| crystal | space group | theory | electron effective mass [m_e] |
|---|---|---|---|
| La4CoCl5 | C2/m | r²SCAN+rVV10 | 1.20 |
| InMn$_{2}$AgS$_{4}$ | I-42m | DFT (r2SCAN) | 0.35 |